Calculated properties

Sn2LaCsO6 [I-42m] | HSE06 | calculated smallest direct gap 2.510 eV
AgCoGe2 [Pmn2_1] | r2SCAN+rVV10 (remark: doubtful: it includes the strain energy of another functional's geometry) | formation energy from the elements 0.23 eV/atom
MoWN2 [P-3m1] | vdW-DF-cx | density of states N(E) averaged over approximately E_F ± 0.4 eV 0.461 states/eV per atom
Ga3TeSe2 [Cm], -3.6% isotropic strain within the (001) plane | LDA | calculated bandgap 0.23 eV
Zn5Cd3S8 [P3m1] | PBEsol | calculated bandgap 1.19 eV
Sn2NbZrO6 [P4/mmm] | SevenNet-0 (machine-learned potential) | formation energy from the elements -2.09 eV/atom
Zn5MgO6 [R3], -1.5% isotropic strain within the (10-10) plane | PBEsol | unit-cell edge length c 15.39 Å | density 5.286 g cm⁻³ | ⟨d_NN⟩ 1.963 Å | smallest first-neighbour distance of magnesium 1.958 Å | d_max from Mg to its first coordination shell 1.965 Å | strain perpendicular to the (10-10) plane 1.769 %
Eu5MgSb3 [P6_3/mcm] | PBE+U | calculated gap between occupied and unoccupied bands at the sampled k-points (may overestimate the band gap, reported as 0 below 0.1 eV) 0.00 eV
Sn2Ge5Si [P3m1], uniaxial strain ε = +1.5% along [0001] | PET-OMat-S (machine-learned potential) | strain-induced change in total energy 1.962 meV atom⁻¹ | longitudinal stress in uniaxial tension (+) or compression (−) 1.573 GPa
Al4C2Ge [R3m] | rev-vdW-DF2 | average volume per atom 14.6 Å^3/atom
BiNaS2 [P-6m2] | r2SCAN | formation energy from the elements -0.53 eV/atom
InCo2Sb [C2/m], -4.5% isotropic strain within the (100) plane | PBEsol | density of states N(E) averaged over approximately E_F ± 0.2 eV 1.089 states/eV per atom | strain-induced change in total energy 51.65 meV atom⁻¹ | avg. in-plane stress (+ = tension) -10.26 GPa